Computed values

Within AMSET without the carriers' screening of phonons (r2SCAN's bands fitted to HSE06's, with spin-orbit coupling), tetragonal Ga$_2$PSb (space group I-42d, No. 122) (temperature: 600, bands: hse06, carriers: electrons, doping: 19) is found to have a rate at which polar phonons scatter electrons in the pure crystal at 600 K of 18.4 per ps and a Seebeck coefficient with 10¹⁹ electrons per cm³ at 600 K by AMSET of -402 μV/K.
orthorhombic I$_2$Pt (space group Pnnm, No. 58) (temperature: 600, bands: hse06, carriers: electrons, doping: 19) was studied in AMSET without the carriers' screening of phonons (r2SCAN's bands fitted to HSE06's, with spin-orbit coupling), where its rate at which polar phonons scatter electrons in the pure crystal at 600 K equals 126.6 per ps and its Seebeck coefficient with 10¹⁹ electrons per cm³ at 600 K by AMSET equals -599 μV/K.